DFT results

At the BEEF-vdW level, the tetragonal FeTi₂Si₂(100) surface (No. 127) (film thickness 6.0 Å) shows a workfunction of 4.26 eV.
At the PBEsol level, the tetragonal Nb₄GaGe(101) surface (No. 124) (film thickness 4.0 Å) shows a density of electronic states g(E) within roughly 0.2 eV on either side of the Fermi level of 1.001 states/eV per atom.
At the HSE06 level, the tetragonal Sc₄WRu₅(110) surface (No. 123) (film thickness 6.6 Å) shows a workfunction of 4.25 eV.
At the WC level, a neutral missing indium atom (next to 2 Ag, 6 In and 3 Ni) in trigonal NiAg₃In₆ (No. 156) (relative to the pure elements, supercell of 30 atoms) (remark: doubtful: it includes the strain energy of another functional's geometry) shows a formation energy of 0.22 eV.